[DFT (r2SCAN)] Cs4NaInSn3 intermetallic (Cc, No. 9): crystallographic density D_x = 4.03 g/cm3, energy relative to competing phases = -14 meV atom⁻¹, cohesive energy = 2.12 eV atom⁻¹